* CuInSn [R-3m]: DFT (PBEsol) lowest zone-centre optic mode frequency (negative when imaginary) 57.12 cm⁻¹, phonon contribution to the basal-plane electrical resistivity at 300 K 8.288 μΩ-cm, ρph(300 K) along c 7.772 μΩ-cm, electron-phonon coupling parameter 0.396, electronic MFP λe (T = 300 K) 13.52 nm
* Cu2ZnSnSe3Te [Cm]: hybrid DFT (HSE06) E_f -0.5 eV/atom